Simulation summary

| Crystal | Space group | System | Theory | Remark | Result | lab value |
|---|---|---|---|---|---|---|
| orthorhombic Cs<sub>2</sub>PdSb<sub>2</sub> | Cmcm | - | hybrid DFT (HSE06) | - | calculated direct gap E<sub>g</sub>,dir 1.528 eV | - |
| monoclinic Pd<sub>6</sub>NiCu | C2/m | neutral vacant palladium site (next to 3 Cu, 1 Ni and 8 Pd), 32-atom simulation cell | DFT (r2SCAN) | - | electronic DOS in a window of about ±0.4 eV centered on the Fermi energy 1.048 states/eV per atom; spin polarization around the Fermi energy -33.03 %; maximum local spin moment 1.245 Bohr magnetons | - |
| TiPd12Sn3 | P4/mmm | Ga substituting for Sn (site 2 of 2), 1 in 6 | DFT-PBEsol | - | electronic DOS in a window of about ±0.4 eV centered on the Fermi energy 0.403 states/eV per atom | - |
| monoclinic CsK<sub>3</sub>Au<sub>2</sub>Sb<sub>2</sub> | Pm | neutral antisite gold on the potassium sublattice (site 3 of 3), 32-atom simulation cell | hybrid DFT (HSE06) | - | calculated largest spacing between adjacent energy levels near the Fermi level 1.415 eV; calculated highest occupied to lowest unoccupied eigenvalue gap 1.415 eV | - |
| rhombohedral Ta<sub>2</sub>Nb<sub>2</sub>TiC<sub>5</sub> | R3m | hafnium on the niobium site (site 2 of 2), sublattice concentration 1/8 | hybrid DFT (HSE06) | - | electronic DOS in a window of about ±0.4 eV centered on the Fermi energy 0.259 states/eV per atom | - |
| trigonal Li<sub>2</sub>UN<sub>2</sub> | P-3m1 | - | PBEsol+SOC | - | electronic DOS in a window of about ±0.2 eV centered on the Fermi energy 0.856 states/eV per atom; maximum local spin moment 1.114 Bohr magnetons; max. abs. orbital moment on a single atom 1.330 Bohr magnetons | - |
| Ba4Rh2AgAuN2 | I4/mmm | - | hybrid DFT (HSE06) | - | formation enthalpy -0.54 eV/atom | - |
| Al2S2Se | C2/m | sheet, 4 layers | DFT (LDA) | doubtful | m<sub>e</sub>* 0.67 m_0 | - |
| monoclinic Ni<sub>3</sub>GeSi<sub>2</sub> | P2<sub>1</sub>/m | neutral antisite germanium on the nickel sublattice (next to 1 Ge, 4 Ni and 5 Si), 24-site supercell, all Δμ = 0 relative to the elemental phases | DFT (r2SCAN) | - | formation enthalpy 3.90 eV | - |
| tetragonal UPAs | P4/nmm | (100) surface, t<sub>film</sub> = 5.7 Å | DFT-PBEsol | - | E<sub>vac</sub> − E<sub>F</sub> 3.80 eV | - |
| monoclinic Ga<sub>4</sub>P<sub>3</sub>As | Cc | - | hybrid DFT (HSE06) | - | calculated largest spacing between adjacent energy levels near the Fermi level 1.959 eV; calculated highest occupied to lowest unoccupied eigenvalue gap 1.959 eV | GaP0.75As0.25 (alloy, F-43m): band gap = 2.12 eV (300 K, indirect, single-crystal epitaxial film, optical measurement) |
| RbCoBiCl6 | P312 | (11-20) surface, 6.7 Å film | DFT-PBEsol | - | EA 5.11 eV | - |
| monoclinic In<sub>3</sub>Ga<sub>5</sub>P<sub>4</sub>As<sub>4</sub> | Cm | - | DFT (r2SCAN) | - | mean atomic volume 23.5 Å^3/atom | - |
| Ga3AlP2Sb2 | Pmm2 | - | r²SCAN+D3(BJ) | doubtful | orientationally averaged electronic relative permittivity ε<sub>r</sub>,∞ 11.33; direction-averaged n(0) 3.366 | - |
| Rh2Au3Zn4 | P-3m1 | - | hybrid DFT (HSE06) | - | electronic DOS in a window of about ±0.2 eV centered on the Fermi energy 0.209 states/eV per atom | - |
| triclinic Sn<sub>3</sub>AsTe<sub>2</sub> | P-1 | - | DFT (r2SCAN) | - | electronic DOS in a window of about ±0.4 eV centered on the Fermi energy 0.403 states/eV per atom | - |
| Sc2In4Te5S3 | Pm | - | r²SCAN+D3(BJ) | - | electronic DOS in a window of about ±0.4 eV centered on the Fermi energy 0.290 states/eV per atom | - |
| monoclinic Mg<sub>3</sub>Au<sub>2</sub>In<sub>3</sub>Ge | Cm | - | DFT-PBEsol | - | electronic DOS in a window of about ±0.4 eV centered on the Fermi energy 0.347 states/eV per atom | - |
| orthorhombic magnesium silicon nitride | - | palladium on the silicon site, sublattice concentration 1/8 | DFT-PBEsol | - | M<sub>tot</sub> per cell 1.999 Bohr magnetons; maximum local spin moment 0.764 Bohr magnetons | - |
| tetragonal Zr<sub>4</sub>NiZn<sub>3</sub> | P4/mmm | (110) surface, t<sub>film</sub> = 11.5 Å | hybrid DFT (HSE06) | - | electronic DOS in a window of about ±0.2 eV centered on the Fermi energy 0.700 states/eV per atom | - |
| tetragonal Ag<sub>6</sub>SiSO<sub>8</sub> | I4<sub>1</sub>/amd | hafnium on the silver site (4-fold site), sublattice concentration 1/12 | TM | doubtful | M<sub>tot</sub> per cell 0.430 Bohr magnetons; maximum local spin moment 0.052 Bohr magnetons | - |
| orthorhombic CaNbO<sub>3</sub> | Pnma | (100) surface, t<sub>film</sub> = 5.6 Å | DFT-PBEsol | - | electronic DOS in a window of about ±0.2 eV centered on the Fermi energy 0.442 states/eV per atom | - |
| BaPd2Ga | P63/mmc | (11-20) surface, 8.8 Å film | HSEsol | - | E<sub>vac</sub> − E<sub>F</sub> 3.08 eV | - |
| La8Al2Sb2SeS3 | C2/m | - | HSE12s | doubtful: it includes the strain energy of another functional's geometry | La<sub>4</sub>AlSbSe<sub>2</sub>–La<sub>4</sub>AlSbS<sub>2</sub> mixing energy (P2/m endmembers as reference) 1.257 meV atom⁻¹ | - |